- α-Al₂O₃ (space group R-3c), C–Cl defect pair (C_Al–Cl_O), q = 0: DFT-r2SCAN (remark: such values missed their lab check, which had only other elements) Al 2p EB(defective) − EB(pristine), initial state only, single atom, 3rd highest value of 3 kinds of site at 2.9 Å from the defect centre 0.01 eV, initial-state ΔEB(Al 2p) w.r.t. perfect crystal (one atom at r = 2.9 Å from defect center, 2nd highest value of 3 site types at this r) 0.21 eV, initial-state ΔEB(Al 2p), defective minus perfect crystal, for a single atom 2.9 Å from the defect centre (highest signed value of 3 site types there) 0.44 eV, initial-state Al 2p core-level binding energy shift relative to the pristine crystal for an atom 3.0 Å from the defect center 0.35 eV, initial-state Al 2p core-level binding energy shift relative to the pristine crystal for an atom 3.2 Å from the defect center -0.77 eV, initial-state Al 2p core-level binding energy shift relative to the pristine crystal for an atom 3.4 Å from the defect center 0.08 eV